Co8Ni6Pd3Cu11 (P4/mmm) was studied in DFT (r2SCAN), where its density equals 9.55 g/cm³, its energy above competing phases equals 32 meV/atom, its cohesive energy equals 4.34 eV/atom and its states at Fermi level equals 0.53 per eV per atom.
V2Cr2GaAl (P3m1) was studied in DFT (r2SCAN), where its density equals 5.92 g/cm³, its energy above competing phases equals 38 meV/atom, its cohesive energy equals 3.98 eV/atom and its states at Fermi level equals 0.37 per eV per atom.
Within r2SCAN+rVV10, PdGeSb2S6 (P-1) is found to have a density of 4.01 g/cm³, an energy above competing phases of 42 meV/atom and a cohesive energy of 3.59 eV/atom.
GeBO2 (C2) was studied in DFT (r2SCAN), where its density equals 3.26 g/cm³, its energy above competing phases equals 120 meV/atom and its cohesive energy equals 5.75 eV/atom.